Calculated properties

a single Os adatom on W(110) by RPBE (remark: the same calculation in r2SCAN+rVV10 missed its lab check on metal adatoms) => adsorption energy from the free atom (negative if bound) -7.261 eV
β-Si3N4(0001) with 6.0 Si-H and 6.0 NH per nm², etch step (*N)2(*NH)SiH + HF(g) + NH3(g) → (*N)2SiHF···*NH2 + NH3(g) (HF adding across the Si-N back bond (to *NH), with NH3 as the proton's relay), 1.50 nm² cell by transition-state theory on HSE06-D3(BJ)//r2SCAN+rVV10 (remark: r2SCAN+rVV10 missed its lab check on barriers; the products lie above the transition state) => log10 of the rate constant of crossing the barrier in s⁻¹ (from the adsorbed state, 25 °C) -8.0, log10 of the rate constant of crossing the barrier in s⁻¹ (from the adsorbed state, 250 °C) 0.1, log10 of the rate constant of crossing the barrier in s⁻¹ (from the adsorbed state, 600 °C) 4.5
C_i at the C54-TiSi2(001)/TiN(111) CSL interface (N-terminated TiN), 1 solute per 1.38 nm², 7:19 surface-cell coincidence, twist 4.2°, TiN strain -3.1% and -3.6%, axes set so that a < b < c by DFT-r2SCAN (remark: this method missed its lab check; an idealized interface, with no sites tried inside the TiN; may depend strongly on the coverage; the host has moments that may be an artifact; the conductor would break within itself first; the fracture surfaces are metastable) => Rice-Wang change in the work of separation per solute atom (negative if embrittling) (solute on the TiN fracture surface) -0.29 eV, change in the work of separation per area (solute on the TiN fracture surface) -0.03 J/m²
CHNH2* dissociating to NH2* + CH* on Al/Cu-terminated θ-CuAl2 (101) by RPBE//rev-vdW-DF2 => activation barrier from the adsorbed reactant 1.08 eV
acetic acid adsorbed on chlorinated α-Al2O3(0001), with 5.1 terminal Cl and 5.1 bridging OH per nm², coverage 0.73 per nm², intact by r2SCAN+rVV10 => net Bader charge on the adsorbate -0.01 e, vacuum level shift on adsorption -0.93 eV
amorphous oxide of In and Zn in the atomic ratio 5:1, O atom (bonded to 3 In and 1 Zn; 3.23 Å from the defect) at an O vacancy (charge +2; the missing O was bonded to 3 In; nearest metals In at 2.3 Å, In at 2.5 Å, In at 3.2 Å, In at 3.6 Å and In at 3.7 Å) by DFT-r2SCAN (remark: not checked against measurements; a learned potential made the glass; includes a lasting rearrangement of the glass; without the cell's charged background, about 0.2 eV higher per unit of positive charge; with the core hole its sign may differ) => initial-state O 1s binding-energy shift (relative to its element's mean in the defect-free film) 0.62 eV, initial-state O 1s binding-energy shift (relative to the same atom without the defect) -0.26 eV
clean Si(001)-2×1, strained by +3.0% in its plane, reaction C (second layer) + Si (top layer) → C (top layer) + Si (second layer) (direct exchange between the top two layers; the two bonded atoms swap places directly, with no adatom or vacancy to help), 2.51 nm² cell by HSE06-D3(BJ)//r2SCAN+rVV10 (remark: not checked against measurements; a bare dimer is flat rather than buckled in some state; a structure isn't fully relaxed; its electronic state is in doubt; on this stretched face a flat dimer may be lower; the path was followed in a higher electronic state; the reference surface relaxed to a lower form; the surface rearranged as it relaxed) => activation barrier 1.37 eV
elementary step cyclo[CCH2CHCHCH]* → cyclo[CCHCHCHCH]* + H* on the Hf/N-terminated HfN(100) surface by optB88-vdW//rev-vdW-DF2 (remark: the same calculation in rev-vdW-DF2 missed its lab check) => activation barrier from the adsorbed reactant 0.74 eV
gas-phase dissociative electron attachment e⁻ + Cu(OtBu) → Cu⁻ + OtBu by CCSD(T)//ωB97X-D3(BJ) (remark: not checked against measurements) => thermochemical threshold energy at 0 K 1.71 eV
hydroxylated monoclinic HfO2(001) surface (7.6 bridging OH/nm²), surface Hf atom (bonded to 6 O, and to N of the adsorbate; 0.9 Å below the adsorbate-free surface's top heavy atom) beside the adsorbed product of the step O-H* + O-Hf(NMe2)3* → (O)2Hf(NMe2)2* + HNMe2 (earlier: Hf(NMe2)4 binds at O-H and loses NMe2 as HNMe2), adsorbed at a surface density of 0.95 × 10¹⁴ per cm² by r2SCAN ΔSCF on r2SCAN+rVV10 geometries (remark: its lab check passed, but had no case like this; the product may have lower forms; less sure for a transition metal in a compound) => core-level Hf 4f7/2 binding-energy shift (relative to the substrate's own line) -0.05 eV, initial-state part of the Hf 4f7/2 shift (relative to the substrate's own line) -0.14 eV, final-state (screening) part of the Hf 4f7/2 shift (relative to the substrate's own line) 0.09 eV
amorphous oxide of Ga and Zn in the atomic ratio 5:1, Ga atom (bonded to 4 O; to 5 O without the defect; 3.70 Å from the defect) at interstitial H (charge -1; as a hydroxyl; nearest metals Ga at 2.3 Å, Ga at 2.6 Å, Ga at 2.7 Å, Zn at 3.0 Å and Ga at 3.2 Å) by DFT-r2SCAN (remark: not checked against measurements; a learned potential made the glass; metals trap two of the electrons; includes a lasting rearrangement of the glass; without the cell's charged background, about 0.2 eV higher per unit of positive charge; with the core hole its sign may differ) => initial-state Ga 1s binding-energy shift (relative to its element's mean in the defect-free film) 0.01 eV, initial-state Ga 1s binding-energy shift (relative to the same atom without the defect) 0.07 eV
otherwise clean GaP(110), reaction H2(g) + Cl* → H* + HCl(g) (exchange with a surface group; the molecule's H atom bonds to the surface group's Cl atom, and the rest of the molecule stays on the surface) at a surface Ga atom, a neighbouring P bears H, 1.25 nm² cell by rev-vdW-DF2//r2SCAN+rVV10 (remark: not checked against measurements) => reaction energy (from the separated reactants to the separated products) 1.06 eV, reaction energy (from the separated reactants to the adsorbed products, before desorption) 0.60 eV, desorption energy of the gaseous product 0.46 eV
La diffusion along the Σ11 (113)[1-10] symmetric tilt grain boundary in fcc Rh by DFT-r2SCAN (remark: this method missed its lab check) => activation energy including any defect formation (along [1-10]) 3.14 eV, activation energy including any defect formation (along [33-2]) 3.55 eV, activation energy in the easiest direction minus the bulk's 0.44 eV, activation energy in the easiest direction minus the bulk's, plus the segregation energy -1.31 eV
transition state 2 of the aqueous-phase AlCl2(H2O)-AsH2 + HCl reaction (Al–As scission, cluster model of AlAs), 3 further explicit waters, etchant at 1 mol/L, its parts already together, a path on which the metal first binds the new group; at this point: Al-Cl forms by ωB97M-V/SMD//B3LYP-D4 => Al-As Wiberg bond order (bond to the leaving group) 0.52, intrinsic atomic orbital charge on the central Al 1.02 e, intrinsic atomic orbital charge on the leaving As 0.31 e, Al-Cl Wiberg bond order (forming bond) 0.19
bare Pd(111), surface Pd atom (bonded to 9 Pd, and to C of the adsorbate; 0.2 Å above the adsorbate-free surface's top heavy atom; one of 2 alike) beside reacted InMe3 (split into CH3In (on Pd) and 2 × CH3 (on Pd)), coverage 0.95 per nm² by r2SCAN ΔSCF on r2SCAN+rVV10 geometries (remark: its lab check passed, but had no case like this; other products may be lower) => core-level Pd 3d5/2 binding energy (from the Fermi level, calibrated to one measured line) 335.90 eV, core-level Pd 3d5/2 binding-energy shift (relative to the substrate's own line) 0.81 eV, initial-state part of the Pd 3d5/2 shift (relative to the substrate's own line) 0.32 eV, final-state (screening) part of the Pd 3d5/2 shift (relative to the substrate's own line) 0.49 eV
missing N atom near the interface of amorphous Al2O3 with amorphous Si3N4, 4.1 Å into a-Si3N4 from interface 2, 2 Si neighbors, E_F = E_VBM(a-Si3N4), N2 molecule reference by HISS (remark: one site in one model; not checked against measurements) => formation energy (charge +1) -0.57 eV, formation energy (charge 0) 2.85 eV, formation energy (charge -1) 6.48 eV
the transition state of the gas-phase protolysis NiCp(NO) + N2H4 → Ni(NH2NH)(NO) + CpH, singlet path by ωB97X-D3(BJ) (remark: spin-contaminated) => magnitude of the imaginary frequency 622 cm-1, total Hirshfeld charge on the first reactant's atoms 0.07 e, magnitude of the net spin population on the first reactant's atoms 0.10
rhombohedral Pb2ZrTiO6 (PZT 50/50) (space group R3m), substitutional Mn impurity at the Zr site by DFT-r2SCAN => distance from the Mn atom to its nearest neighbour, O (charge -1) 1.90 Å, displacement of the Mn atom from the lattice site (charge -1) 0.18 Å, distance from the Mn atom to its nearest neighbour, O (charge -2) 2.04 Å, displacement of the Mn atom from the lattice site (charge -2) 0.14 Å
2H-molybdenum disulfide (space group P6_3/mmc), H at an interstitial site next to a substitutional Re impurity at the Mo site, 2H polytype, at the measured lattice, charge 0, Cs symmetry, local vibrational mode: the 3rd highest of 3, a bend or wag of H across its bond to S by RPBE => harmonic wavenumber 686 cm-1
rutile tin dioxide, substitutional Nb impurity at the Sn site next to a substitutional Al impurity at the Sn site, charge +1, spin 1/2, about Cs symmetry, nucleus: O with 1 Al at 1.93 Å and 2 Sn at 2.10 Å, 2.69 Å from the atom with the most spin, mean of 2 alike by DFT-HSE06 => principal ¹⁷O hyperfine value (smallest in size) 0.62 MHz, principal ¹⁷O hyperfine value (middle in size) 0.74 MHz, principal ¹⁷O hyperfine value (largest in size) -22.8 MHz, core-polarization part of the isotropic ¹⁷O hyperfine coupling 6.45 MHz
a 5-atom Mo cluster on bare monoclinic WO3(001), lowest form found, unreacted with the surface by DFT-PBEsol (remark: the same calculation in r2SCAN+rVV10 missed its lab check; an atom lies within the surface; includes the cost of raising sunken adatoms to the surface; rests on an intact structure that is metastable against reacting with the surface) => binding energy per atom against isolated adatoms (positive if bound) -0.46 eV
zircon (ZrSiO4), H at an interstitial site next to a substitutional Y impurity at the Zr site, charge -1, spin 1/2, about C1 symmetry, nucleus: H with 1 O at 0.98 Å and 1 Zr at 2.55 Å, part of the defect, 2.55 Å from the atom with the most spin by DFT-HSE06 (remark: this charge is never the stable one) => isotropic ¹H hyperfine coupling a 6.77 MHz, axial ¹H hyperfine coupling b (A∥ = a + 2b) 4.67 MHz, net spin on the atom (in its Voronoi cell) 0.019 electrons, net s spin on the atom (in its PAW sphere) 0.001 electrons, net p spin on the atom (in its PAW sphere) 0.001 electrons
Si0.5Ge0.5(100)(2×1) surface with one hydrogen atom bonded to each end of every dimer, surface Ge atom (bonded to H and 2 Ge, and to Zn of the adsorbate; 0.1 Å above the adsorbate-free surface's top heavy atom) beside reacted ZnMe2 (split into CH3Zn (on Ge) and CH3 (on Si)), adsorbed at a surface density of 0.82 × 10¹⁴ per cm² by PBEsol ΔSCF on r2SCAN+rVV10 geometries (remark: its lab check passed, but had no case like this; one random arrangement of the alloy; a 3p hole stands in for the 3d one; other products may be lower) => core-level Ge 3d5/2 binding energy (from the vacuum level of the adsorbate-free surface, calibrated to one measured line) 33.69 eV, core-level Ge 3d5/2 binding-energy shift (relative to the substrate's own line) 0.00 eV
fluorinated m-ZrO2(-111) with 18.0 F/nm², reaction Zr(tfac)* + 3 F* → Zr vacancy + ZrF3(tfac)(g) (tfac = trifluoroacetylacetonate) at a top Zr atom (originally bonded to 6 F; already out on the surface, 6.4 Å from its lattice site), on a reconstructed surface, cell area 1.33 nm² by RPBE//r2SCAN+rVV10 (remark: not checked against measurements; the surface has many rebuilt forms, and lower ones may exist; the surface is metastable, as it has a lower form) => desorption energy of the etch product 0.52 eV
amorphous oxide of In and Zn in the atomic ratio 1:3, O atom (bonded to 1 In and 3 Zn; 3.54 Å from the defect) at interstitial H (charge -1; as H on metal; nearest metals Zn at 1.6 Å, Zn at 1.7 Å, Zn at 2.8 Å, Zn at 3.1 Å and Zn at 3.2 Å) by DFT-r2SCAN (remark: such values missed their lab check; a learned potential made the glass; usually not the lowest form at this charge; includes a lasting rearrangement of the glass) => quadrupole coupling C_Q of ¹⁷O 2.58 MHz, field-gradient asymmetry η 0.70
Si/Ti-terminated TiSi(210) with one Si atom 3.4 Å below the surface replaced by Br, b < c < a setting by rev-vdW-DF2 (remark: this method missed its lab check on pure metals) => substitution energy (Br taken from gaseous HBr minus ½ H2, Si returned to solid Si) 2.71 eV, segregation energy (from the like site 5.0 Å deep, negative if this site is favored) -0.16 eV
V adatom on Al(111) by RPBE (remark: the same calculation in r2SCAN+rVV10 missed its lab check on metal adatoms) => adsorption energy from the free atom (negative if bound) -2.686 eV
gas-phase reaction SiHI2N(CH3)2 + HI → SiI3N(CH3)2 + H2 by transition-state theory with Eckart tunneling on ωB97M-V//ωB97X-D3(BJ) (remark: this method missed its lab check on rates) => log10 of the rate constant in cm³ molecule⁻¹ s⁻¹ (100 °C, high-pressure limit) -35.3, log10 of the rate constant in cm³ molecule⁻¹ s⁻¹ (200 °C, high-pressure limit) -30.8, log10 of the rate constant in cm³ molecule⁻¹ s⁻¹ (300 °C, high-pressure limit) -27.8, log10 of the rate constant in cm³ molecule⁻¹ s⁻¹ (400 °C, high-pressure limit) -25.7
bare GaN(10-10) surface, band of the antisymmetric Ga-N stretch of N bonded to three Ga and Si (mixed with the Ga-N stretch of N bonded to two C and Ga; the lower in wavenumber of 2 such; one mode per cell) at the reacting site after the step SiMe3(NMe2) → SiMe3* + NMe2*, supercell cross-section 1.0 nm² by rev-vdW-DF2 (remark: the product may have lower forms) => mean length of the stretching bonds 2.019 Å
clean bixbyite Y2O3(111) surface, Cl atom (bonded to 3 Y of the surface) of reacted SiMe3Cl (split into C3H9Si (on O and Y) and Cl (on Y)), adsorbed at a surface density of 0.52 × 10¹⁴ per cm² by PBEsol ΔSCF on r2SCAN+rVV10 geometries (remark: its lab check passed, but had no case like this; other products may be lower) => core-level Cl 2p3/2 binding energy (from the vacuum level of the adsorbate-free surface, calibrated to one measured line) 203.25 eV
wurtzite beryllium oxide (space group P6_3mc), substitutional Li impurity at the Be site next to a substitutional B impurity at the Be site, minimum-energy configuration at every charge state by DFT-r2SCAN (remark: not checked against measurements) => lowest principal value of the elastic dipole (positive if it expands the crystal) (charge 0) 1.0 eV, middle principal value of the elastic dipole (positive if it expands the crystal) (charge 0) 2.0 eV, highest principal value of the elastic dipole (positive if it expands the crystal) (charge 0) 4.0 eV
amorphous mixed oxide of indium, gallium and zinc in the atomic proportions 2:1:1, In atom (bonded to 6 O at 2.03 to 2.42 Å), non-defective cell, melt-quench realization 8 by r2SCAN with semicore states (remark: such values missed their lab check, which had only other elements; a learned potential made the glass; the sign means little, as η is near 1) => quadrupole coupling C_Q of ¹¹⁵In 364 MHz